According to HSE06, CuS3SrY [P2_1/m, monoclinic] has a calculated minimum direct band gap of 1.70 eV and a calculated E_g (with SOC) of 1.69 eV. At the r²SCAN level, NbO6Rb2Ta [Fm-3m, cubic] shows a calculated minimum direct band gap of 2.14 eV and a calculated E_g (with SOC) of 2.06 eV. According to HSE06, Rb2TeSe2 [Imm2] has a calculated minimum direct band gap of 1.22 eV, a calculated E_g (with SOC) of 1.15 eV and a calculated min. direct gap (incl. SOC) of 1.20 eV. At the r²SCAN+rVV10 level, NbTeI3 [P2/c] shows a calculated minimum direct band gap of 0.69 eV and a calculated E_g (with SOC) of 0.65 eV. At the HSE06 level, Cl6CoFeRb [C2, monoclinic] shows a calculated minimum direct band gap of 2.84 eV. At the HSE06 level, rocksalt-derived Mg2N3Nb [C2/m, monoclinic] shows a calculated minimum direct band gap of 2.17 eV and a calculated E_g (with SOC) of 1.77 eV. At the HSE06 level, BaH6N3Rb [C2/c, monoclinic] shows a calculated minimum direct band gap of 3.54 eV and a calculated E_g (with SOC) of 3.47 eV. At the HSE06 level, Ce3Cs3S8Sn [R-3m, rhombohedral] shows a calculated minimum direct band gap of 0.74 eV.